Computed values

r²SCAN predicts that V_O near the a-Al<sub>2</sub>O<sub>3</sub>/a-SiO<sub>2</sub> interface (0.6 angstroms inside the Al<sub>2</sub>O<sub>3</sub> (amorphous) from interface 1) (remark: one site in one model; a metastable level in HSE06; a lower structure may be missing; the same calculation in HSE06 missed its lab check) has an E<sub>t</sub> − E<sub>v</sub> (+2/+1), a-Al<sub>2</sub>O<sub>3</sub> of 2.30 eV.